{"compound": "rhombohedral Ti8Ga2Sb3N4", "space_group": "R3", "method": "DFT-PBEsol", "bulk modulus [GPa]": 66}